{"formula": "low-density non-crystalline InGaZnO4 (mass density 5.24 g/cm³)", "case": "Ga atom (with a share of the trapped electrons; neighbours O at 1.86, 1.87 and 1.91 Å; nearest metal In at 2.64 Å; 2.85 Å from the defect) at interstitial H (charge -1; as a hydroxyl; nearest metals Zn at 2.7 Å, In at 2.8 Å, Ga at 2.8 Å, In at 3.0 Å and Zn at 3.1 Å)", "xc": "HSE06 on r2SCAN geometries", "remark": "such values missed their lab check; a learned potential made the glass; metals trap two of the electrons, and in HSE06 such forms are almost never as stable as charge +1; includes a lasting rearrangement of the glass; the sign means little, as η is near 1", "quadrupole coupling C_Q of ⁷¹Ga [MHz]": 16.6, "field-gradient asymmetry η": 0.90}